Calculated properties

lone Sn atom on free-standing graphene with a V3 trivacancy by r²SCAN+rVV10 (remark: not checked against measurements; leaving the opening costs more) → ΔE‡ for passage through the sheet, relative to the landing site 0.75 eV
bond scission of adsorbed SiH2OCH3 that gives CH3O* and SiH2* on the Si-terminated (10-12) surface of TaSi2 by harmonic transition-state theory on rev-vdW-DF2 (remark: this method missed its lab check on barriers; the surface itself rearranges) → base-10 logarithm of the forward reaction rate constant in s⁻¹ at 200 °C 11.0, base-10 logarithm of the forward reaction rate constant in s⁻¹ at 300 °C 11.4, base-10 logarithm of the forward reaction rate constant in s⁻¹ at 400 °C 11.6
cubic C (space group Fd-3m), pulled along [100] under a steady isostatic pressure of 4 GPa, otherwise free to deform, stress and strain zeroed after pressurization by r2SCAN → lowest vibrational frequency of a small supercell strained 20% in tension (rigid translations removed, imaginary shown as negative) 16.18 THz, lowest vibrational frequency of a small supercell strained 27.5% in tension (rigid translations removed, imaginary shown as negative) 12.00 THz, lowest vibrational frequency of a small supercell strained 30% in tension (rigid translations removed, imaginary shown as negative) 9.24 THz
Σ65 (970)[001] symmetric tilt grain boundary in bcc Ta by RPBE (remark: the same calculation in r2SCAN missed its lab check; may depend on the cell's size) → grain boundary energy per unit area 0.890 J/m2
interstitial F in amorphous In-Zn-O with an In/Zn atomic ratio of 1/3, mean over sites, EF = Ec, versus ½F2 by HISS (remark: a learned potential made the glass; not checked against measurements) → defect formation energy, q = -1 -3.39 eV
Si0.5Ge0.5(100)-(2×1):H (one H bonded to each dimer atom), band of the antisymmetric C-H stretch of CH3 bonded to N (the higher in wavenumber of 2 such; 3 modes per cell) at the reacting site after the step Si-H* + Hf(NMe2)4 → Si-Hf(NMe2)3* + HNMe2, A_cell = 1.2 nm² by r²SCAN+rVV10 (remark: one random arrangement of the alloy; the product may have lower forms) → mean bond distance of the stretching bonds 1.093 angstrom, Cartesian interatomic force constant along the bond 29.7 eV/Å²
α-quartz SiO2, B–Ga defect pair (B_Si–Ga_Si), charge -1, spin 1/2, about C1 symmetry, nucleus: O with 1 B at 1.53 Å and 1 Ga at 1.91 Å, with the most spin by HSE06 → ¹⁷O A-tensor eigenvalue of smallest magnitude 75.9 MHz, intermediate-magnitude principal value of the ¹⁷O hyperfine tensor 78.2 MHz, ¹⁷O HFC principal value Aii (greatest in magnitude) -315 MHz, core contribution to the ¹⁷O Fermi contact term 110 MHz
gas-phase reaction Ru(C2H5)Cp(CO)2 + SiH(NH2)3 → RuHCp(CO)2 + Si(NH2)3(CH2CH3), second reactant: a molecular model of a hydride on nitride; surface modeled: silicon nitride by PBE0-D3(BJ)//ωB97X-D3(BJ) (remark: not checked against measurements; part of the path wasn't followed, so the barrier may be higher) → enthalpy of the singlet transition state relative to the separated reactants at 298 K 162.0 kJ/mol